{"compound": "SiO2(101) (α-cristobalite, 4.9 single silanols/nm²)", "system": "band of the O-H stretch of hydrogen-bonded OH bonded to Si (one mode per cell) at the reacting site before the step O-Ru(EtCp)* + N2H4 → O-Ru(NHNH2)* + EtCpH (earlier: Ru(EtCp)(dmpd) binds at O-H and loses dmpd as Hdmpd; dmpd = 2,4-dimethylpentadienyl), simulation cell of 1.6 nm²", "method": "r²SCAN+rVV10", "remark": "such values missed their lab check in r2SCAN+rVV10", "harmonic wavenumber [cm-1]": 3520, "harmonic wavenumber with D in place of H [cm-1]": 2566}